CaSO$_{4}$ in F-43m, cubic, ε_[001] = -0.5%, uniaxial / MACE-MPA-0+D3(BJ) (machine-learned potential) / minimum optical phonon frequency ω$_{min}$ at the Γ point (imaginary modes negative) -67.40 cm-1
V$_{3}$CN$_{2}$ in C2/m, monoclinic / PET-OMat-S (machine-learned potential) / minimum optical phonon frequency ω$_{min}$ at the Γ point (imaginary modes negative) -90.18 cm-1
CuO in P4$_{2}$/mmc, tetragonal / DFT-PBEsol / minimum optical phonon frequency ω$_{min}$ at the Γ point (imaginary modes negative) 176.1 cm-1
CuCd in Pm-3m, cubic, ε$_{biax}$ = +0.5% in the (001) plane / optB88-vdW / minimum optical phonon frequency ω$_{min}$ at the Γ point (imaginary modes negative) 146.5 cm-1
ZnSnN$_{2}$ in P3m1, trigonal / PET-OMat-S (machine-learned potential) / minimum optical phonon frequency ω$_{min}$ at the Γ point (imaginary modes negative) 95.33 cm-1
L10 NiFe, ε$_{biax}$ = -1% in the (001) plane / SevenNet-l3i5 (machine-learned potential) / minimum optical phonon frequency ω$_{min}$ at the Γ point (imaginary modes negative) 185.1 cm-1
InI in Cmcm, orthorhombic / DFT (LDA) / minimum optical phonon frequency ω$_{min}$ at the Γ point (imaginary modes negative) 23.17 cm-1
WC-type MoN / DFT-PBEsol / minimum optical phonon frequency ω$_{min}$ at the Γ point (imaginary modes negative) 507.2 cm-1
Sc$_{3}$AlN$_{4}$ in C2/m, monoclinic, [100], [010] shear strain component = +2.25% / DFT-PBE / minimum optical phonon frequency ω$_{min}$ at the Γ point (imaginary modes negative) 180.8 cm-1
BeZnSeTe in Pmm2 / PBE+D3(BJ) / minimum optical phonon frequency ω$_{min}$ at the Γ point (imaginary modes negative) 41.63 cm-1 / direction-averaged optical dielectric constant 7.419
Mg$_{2}$ZrTiO$_{6}$ in P4/mmm, tetragonal / rigid-ion Morse (force field) / minimum optical phonon frequency ω$_{min}$ at the Γ point (imaginary modes negative) -243.6 cm-1
InAlO$_{3}$ in Cm, monoclinic / MACE-MPA-0+D3(BJ) (machine-learned potential) / minimum optical phonon frequency ω$_{min}$ at the Γ point (imaginary modes negative) 33.64 cm-1
AgNiAl2 in R3m / PET-OMat-S (machine-learned potential) / minimum optical phonon frequency ω$_{min}$ at the Γ point (imaginary modes negative) 76.51 cm-1
MgScAgTl in F-43m / DFT-PBEsol / minimum optical phonon frequency ω$_{min}$ at the Γ point (imaginary modes negative) 88.31 cm-1
Sr$_{3}$CaHF$_{7}$ in Amm2, orthorhombic / SevenNet-0 (machine-learned potential) / minimum optical phonon frequency ω$_{min}$ at the Γ point (imaginary modes negative) 82.71 cm-1
Ca2CuFeO4 in P4/mmm / SevenNet-l3i5 (machine-learned potential) / minimum optical phonon frequency ω$_{min}$ at the Γ point (imaginary modes negative) -78.39 cm-1
PbSnTi$_{2}$O$_{6}$ in P4/mmm, tetragonal / DFT-PBEsol / minimum optical phonon frequency ω$_{min}$ at the Γ point (imaginary modes negative) -170.0 cm-1
Ge$_{2}$SSe$_{3}$ in C2, monoclinic / DFT-PBE / minimum optical phonon frequency ω$_{min}$ at the Γ point (imaginary modes negative) 47.95 cm-1 / direction-averaged optical dielectric constant 6.764 / long-wavelength refractive index n$_{∞}$ averaged over polarisation directions 2.601
Al$_{3}$P$_{2}$As in P3m1, trigonal / DFT-PBE / minimum optical phonon frequency ω$_{min}$ at the Γ point (imaginary modes negative) 78.70 cm-1 / direction-averaged optical dielectric constant 8.571
BiSbSe3 in R3m / PBE+D3 / minimum optical phonon frequency ω$_{min}$ at the Γ point (imaginary modes negative) 48.66 cm-1
Nb$_{2}$Se$_{5}$ in Pmmn, orthorhombic / SevenNet-0 (machine-learned potential) / minimum optical phonon frequency ω$_{min}$ at the Γ point (imaginary modes negative) 22.76 cm-1
AlBN$_{2}$ in P3m1, trigonal / AM05 / minimum optical phonon frequency ω$_{min}$ at the Γ point (imaginary modes negative) 302.1 cm-1 / direction-averaged optical dielectric constant 4.918
hexagonal-diamond Ge / DFT-PBEsol / minimum optical phonon frequency ω$_{min}$ at the Γ point (imaginary modes negative) 47.75 cm-1
PbLi$_{2}$Sn in Fm-3m, cubic / DFT-PBE / minimum optical phonon frequency ω$_{min}$ at the Γ point (imaginary modes negative) -25.19 cm-1